Task: estimate the r²SCAN result for P substituting for Si at the 90° Si-core basal Shockley partial in carborundum [P6_3mc] (4H polytype, Burgers vector 1/3⟨1-100⟩, line along ⟨11-20⟩, glide plane (0001), core structure: glide set, with the double-period reconstruction, one defect per 12.3 Å of line) (remark: this method missed its lab check in Si).
Answer: Eb to the dislocation (q = +1, Eb > 0 attractive) 0.75 eV

Task: estimate the RPBE on PBEsol geometries result for interstitial N at the 1/2⟨111⟩ screw dislocation in W [Im-3m] (Burgers vector 1/2⟨111⟩, line along ⟨111⟩, one defect per 8.2 Å of line) (remark: the same calculation in r2SCAN missed its lab check).
Answer: defect–dislocation binding energy, positive for attraction 1.66 eV

Task: estimate the dielectric-dependent r2SCAN hybrid on r2SCAN geometries result for In_Si at the extrinsic Frank partial in elemental silicon [Fd-3m] (Burgers vector 1/3⟨111⟩, line along ⟨110⟩, fault plane (111), core structure: 5/7 ring, with every atom fourfold, one defect per 15.4 Å of line) (remark: the same calculation in r2SCAN missed its lab check).
Answer: Eb to the dislocation (q = -1, Eb > 0 attractive) 1.02 eV

Task: estimate the RPBE on PBEsol geometries result for B on an interstitial site at the 90° (edge) 1/2⟨110⟩ dislocation in elemental rhodium [Fm-3m] (1/2⟨110⟩(111) slip system, dislocation line along ⟨112⟩, one defect every 9.3 Å along the dislocation) (remark: the same calculation in r2SCAN missed its lab check in other metals).
Answer: defect–dislocation binding energy, positive for attraction 0.68 eV

Q: What does r²SCAN give for interstitial hydrogen at the 30° Shockley partial with an gallium core in gallium monoarsenide [F-43m] (Burgers vector 1/6⟨112⟩, line along ⟨110⟩, glide plane (111), core structure: glide set, with its core atoms paired along the line, one defect per 16.0 Å of line) (remark: this method missed its lab check in Si; includes the potential of a charged line, which depends on the cell)?
A: The Eb to the dislocation (q = +1, Eb > 0 attractive) is 1.59 eV.

Task: estimate the r2SCAN on RPBE geometries result for F on an interstitial site at the 90° (edge) 1/2⟨110⟩ dislocation in nickel [Fm-3m] (1/2⟨110⟩(111) slip system, dislocation line along ⟨112⟩, one defect every 8.7 Å along the dislocation) (remark: this method missed its lab check).
Answer: defect–dislocation binding energy, positive for attraction 1.75 eV

Q: What does RPBE on PBEsol geometries give for Mo-site Y impurity at the screw dislocation (b = 1/2⟨111⟩) in molybdenum [Im-3m] (b = 1/2⟨111⟩, line direction ⟨111⟩, defect spacing of 8.1 Å along the line) (remark: the same calculation in r2SCAN missed its lab check in other metals)?
A: The defect–dislocation binding energy, positive for attraction is 0.48 eV.

Q: What does r²SCAN give for Sn substituting for Ge at an undissociated screw dislocation in germanium [Fd-3m] (Burgers vector 1/2⟨110⟩, line along ⟨110⟩, core structure: glide set, reconstructed with a double period, one defect per 16.1 Å of line) (remark: this method missed its lab check in Si)?
A: The segregation energy to the dislocation with EF at VBM + 0.05 eV, sign chosen so that positive means attraction is 0.21 eV and the segregation energy to the dislocation with EF at VBM + 0.15 eV, sign chosen so that positive means attraction is 0.21 eV.